compound	space group	system	theory	remark	result
La-Co compound La2Co	R-3m, No. 166	-	WC	-	density of states within about 0.4 eV of the Fermi level 0.957 states/eV per atom
Hf2Rh	Fd-3m	Ti substituting for Hf (6-fold site), 1 in 16	DFT-r2SCAN	-	density of states within about 0.4 eV of the Fermi level 0.845 states/eV per atom
TiCr2	Fd-3m	Sb substituting for Cr, 1 in 16	DFT-HSE06	-	density of states within about 0.4 eV of the Fermi level 0.496 states/eV per atom
Ta4CN	C2/m, No. 12	neutral N-on-C antisite, 36-atom cell, from the pure elements	DFT-r2SCAN	-	formation energy -0.46 eV
monoclinic aluminum niobate(110)	-	10.7 Å film	DFT (LDA)	doubtful: it includes the strain energy of another functional's geometry	surface energy 1.19 J/m2
Pd2AgAuZn	Cmcm	-	DFT (LDA)	doubtful: it includes the strain energy of another functional's geometry	formation energy -0.29 eV/atom
Pb3S2Se(010)	Immm, No. 71	12.0 Å film	HISS	-	electron affinity 2.97 eV
In2Ga2BAs5	I-4m2	(100) surface, 7.9 Å film	optB88-vdW	doubtful: it includes the strain energy of another functional's geometry	surface energy 0.58 J/m2
lithium oxide	-	(311) surface slab, about 14 Å thick, with Ag for the outermost Li	DFT-PBEsol	-	ionization energy 4.79 eV
BaNCOI(001)	Pnma, No. 62	17.7 Å film	DFT-HSE06	-	electron affinity 1.38 eV
Fe2Ir	C2/m	(001) surface, 5.8 Å film	r²SCAN+rVV10	-	net magnetic moment 2.41 μB/atom
V-Ni compound VNi	P4/mmm, No. 123	(110) surface plane, 8.8 Å film	DFT-HSE06	-	calculated band gap 0.00 eV